Computed values

WC-type ZrTe by DFT-r2SCAN -> E_form -1.04 eV per atom
W3TaS2Se4Te2 (P3m1), P3m1 order with 4% unlike pairs by rev-vdW-DF2 -> E_form -0.55 eV per atom
Sc5SeS4 (R-3m) by DFT-PBEsol -> E_form -1.95 eV per atom
Ba₃GeS₄ (P4/mmm) by MACE-MPA-0 (machine-learned potential) -> E_form -1.50 eV per atom
RbNaCu4Cl4I2 (Pm) by DFT-PBEsol -> E_form -0.88 eV per atom
ZrScGa4 (P6/mmm) by BEEF-vdW -> E_form -0.47 eV per atom
GaCuS2 (R-3m) by MACE-MPA-0+D3(BJ) (machine-learned potential) -> E_form -0.45 eV per atom
Nb₂Sn₃Ge (Fdd2) by DFT-r2SCAN -> E_form -0.09 eV per atom
MgPd₂Ag (P4/mmm) by MACE-MPA-0 (machine-learned potential) -> E_form -0.46 eV per atom
C₁₀H₈N₂O₂ (P2₁/c) by DFT (LDA) (remark: doubtful: it includes the strain energy of another functional's geometry) -> E_form -0.25 eV per atom
BaCaAg2As2 (P-3m1) by DFT-PBEsol -> E_form -0.78 eV per atom
CdHfN₂ (P3m1) by DFT-HSE06 -> E_form -0.83 eV per atom
MnPt₄Zn (P4/mmm) by DFT-r2SCAN (remark: not the ground state; doubtful: it includes the strain energy of another functional's geometry) -> E_form -0.44 eV per atom
Ta₄Mo₃ (C2/m) by RPA@r2SCAN -> E_form -0.16 eV per atom
Sc₂NiVO₆ (R3) by DFT-PBEsol (remark: doubtful) -> E_form -2.65 eV per atom
SrCu₃Sn₄O₁₂ (Im-3) by DFT-r2SCAN -> E_form -1.70 eV per atom
RaAgSCl (P4/nmm) by DFT-HSE06 -> E_form -1.50 eV per atom
HgZnSSe (Cm) by DFT-HSE06 -> E_form -0.55 eV per atom
MnRu₃Co₂ (Amm2) by DFT-r2SCAN (remark: doubtful: a missing or small moment may come from starting with too little spin, or none) -> E_form 0.24 eV per atom
C₁₀H₈N₂ (P2₁/c) by HSE06+D3(BJ) (remark: doubtful: it includes the strain energy of another functional's geometry) -> E_form 0.13 eV per atom
MgCrH₆ (R-3) by RPA@PBEsol (remark: doubtful: it includes the strain energy of another functional's geometry) -> E_form 0.36 eV per atom
NaLiSn2Cl6 (R3) by vdW-DF2 -> E_form -1.62 eV per atom
In₆GaN₇ (R3) by SevenNet-l3i5+D3(BJ) (machine-learned potential) -> E_form -0.09 eV per atom
Cu4AlGa3O8 (P1) by MACE-MPA-0 (machine-learned potential) -> E_form -1.49 eV per atom